Computed values

We ran DFT (r2SCAN) on cleavage through a sheet of Al on Cu sites in the (111) plane of Cu (space group Fm-3m) (4.52 Al per nm² or 1 per 4 primitive cells of the plane, neutral cell, cut between atomic planes 2.06 Å apart) (remark: this method missed its lab check) and found that its relaxed ΔW_sep per Al atom (bulk-to-surface E_seg, negative if embrittling) is -0.24 eV and its change in relaxed work of separation ΔW_sep/W_sep,0 relative to the pure crystal is -5.6 %.